Calculated properties

Compound	System	Functional	Remark	Log10 of the rate constant of desorption of the gaseous product in s⁻¹ (250 °C)	Log10 of the reaction probability per collision (250 °C)
amorphous SiO<sub>2</sub> film surface with an areal OH density of 4.1/nm²	reaction O-H* + HfCl4 → O-HfCl3* + HCl at a full inhibitor layer of trimethoxy(phenyl)silane (bound by SiPh(OMe)3 + H* → SiC8H11O2* + CH4O; 2.1 per nm²), less one molecule per cell,, 1.45 nm² supercell, gas pressure 10 Pa	transition-state theory on r2SCAN+rVV10	not checked against measurements; one patch of a glass that a learned potential made; the reference layer relaxed to a lower form; the slab has a lower form; with estimated vibrations	12.0	0.0